DFT results

Within PBEsol on HSE06 geometries, Be_Si-Be_Si in 4H-SiC (4H polytype, q = -1, S = 1/2, Si(h)–Si(h) sites, near-C1 symmetry) is found to have an integrated spin density summed over all Be sites of 0.05 electrons, an integrated spin density summed over all C sites of 0.87 electrons and an integrated spin density summed over all Si sites of 0.08 electrons.
Within DD-PBE0 on HSE06 geometries, N_C-Be_C in diamond (C) (charge state 0, total spin 1/2, point group approx. Cs) is found to have an integrated spin density summed over all Be sites of 0.12 electrons, an integrated spin density summed over all C sites of 0.88 electrons and an integrated spin density summed over all N sites of 0.00 electrons.